Computed values

ScInSe2Te (R3m) | DFT (LDA) (remark: doubtful: it includes the strain energy of another functional's geometry) | formation enthalpy -0.99 eV atom⁻¹
cubic RbGeBr3 (Pm-3m) | DFT (PBE) | compression modulus 23 GPa
V2CrInO8 (C2/m, monoclinic) | DFT (PBEsol) | average electron effective mass 1.19 mₑ
Ba2ZrTiO6 (Fm-3m) | MACE-MPA-0+D3(BJ) (machine-learned potential) | formation enthalpy -3.39 eV atom⁻¹